First-principles data

Within PBEsol ΔSCF on r²SCAN+rVV10 geometries, a surface Mo atom (bonded to H and 10 Mo; level with the adsorbate-free surface's top heavy atom; one of 6 alike) beside reacted AsH3 (split into As (on Mo) and 3 × H (on Mo)) on Mo(110) (clean surface) (surface coverage 0.89 nm⁻²) (remark: its lab check passed, but had no case like this; other products may be lower) is found to have a Mo 3d5/2 core-level binding energy relative to EF (calibrated against one experimental peak) of 227.71 eV and a binding energy offset of the molybdenum 3d5/2 photoemission peak from the substrate's own peak of -0.19 eV.